orthorhombic Au<sub>3</sub>Cu<sub>2</sub> (Immm) was studied in LDA (VWN), where its computed electronic band gap equals 0.00 eV. Measurements on unstrained CdTe (zinc blende, F-43m) find a band gap of 1.5 eV. zinc-blende CdTe (F-43m) (uniaxially strained by +0.5% along [111]) was studied in DD-RSH-CAM, where its computed electronic band gap equals 1.54 eV. trigonal LiZrSe<sub>2</sub> (P-3m1) was studied in HISS, where its computed electronic band gap equals 0.00 eV. Within DD-RSH-CAM, rhombohedral HgGeF<sub>6</sub> (R-3m) (at the lattice parameters of HgHfF<sub>6</sub>) is found to have a computed electronic band gap of 8.36 eV. In the lab, MgTi2O5 (Cmcm) shows a band gap of 3.6 eV (298 K). Within HSE, karrooite (MgTi<sub>2</sub>O<sub>5</sub>) is found to have a computed electronic band gap of 4.48 eV. Within GGA-PBEsol, cubic BaSrMgMoO<sub>6</sub> (F-43m) (P = 20 GPa) is found to have a computed electronic band gap of 2.25 eV. Ga3Al2P4Sb (R3m) was studied in SOGGA, where its computed electronic band gap equals 0.00 eV. Within PBEsol+DMFT, rhombohedral Ti<sub>2</sub>VMo<sub>2</sub> (R-3m) is found to have a computed electronic band gap of 0.00 eV.